Simulation summary

derived from displacements and Berry phases for the dielectric response (r²SCAN+U) predicts that triclinic bismuth nickelate has an average frequency of the IR-active modes of 149 cm-1.
derived from displacements and Berry phases for the dielectric response (r²SCAN+U) predicts that Ti2VO5 in C2/c has an average frequency of the IR-active modes of 238 cm-1.
derived from displacements and Berry phases for the dielectric response (r²SCAN+rVV10) predicts that Ca4MnTe5 in No. 82 has an average frequency of the IR-active modes of 182 cm-1.
derived from displacements and Berry phases for the dielectric response (r²SCAN+U) gives Sr3Fe3TaSi2O14 in P321 an average frequency of the IR-active modes of 67 cm-1.
derived from displacements and Berry phases for the dielectric response (r²SCAN+U) gives Fe4O5 in Cmcm an average frequency of the IR-active modes of 250 cm-1.
derived from displacements and Berry phases for the dielectric response (r²SCAN) predicts that Gd2O5Ti in No. 62 has an average frequency of the IR-active modes of 245 cm-1.
derived from displacements and Berry phases for the dielectric response (r²SCAN) predicts that Mg5NiO6 in C2/m has an average frequency of the IR-active modes of 404 cm-1.
derived from displacements and Berry phases for the dielectric response (r²SCAN+U) gives TlGdW2O8 in C2/c an average frequency of the IR-active modes of 98 cm-1.